DFT results

According to rev-vdW-DF2, LiSbO2 in P4mm (remark: doubtful: the cell is unstable against strain in DFT) has an elastic tensor component C11 of 96.10 GPa, an elastic tensor component C12 of 111.0 GPa, an elastic tensor component C13 of 19.11 GPa, an elastic tensor component C33 of 14.64 GPa and an elastic tensor component C44 of 6.44 GPa.
According to GGA-PBE, elemental tantalum in Fm-3m (remark: doubtful: the cell is unstable against strain in DFT) has an elastic tensor component C11 of 106.4 GPa, an elastic tensor component C12 of 222.0 GPa and an elastic tensor component C44 of 59.60 GPa.
According to MACE-MPA-0 (machine-learned potential), Ca2AuN in Fm-3m (remark: doubtful: the cell is unstable against strain in DFT) has an elastic tensor component C11 of 119.7 GPa, an elastic tensor component C12 of 26.45 GPa and an elastic tensor component C44 of -14.92 GPa.
At the MACE-MPA-0 (machine-learned potential) level, HgZrCO in P3m1 shows an elastic tensor component C11 of 122.7 GPa, an elastic tensor component C12 of 84.16 GPa, an elastic tensor component C13 of 83.68 GPa, an elastic tensor component C33 of 126.1 GPa and an elastic tensor component C44 of -73.07 GPa.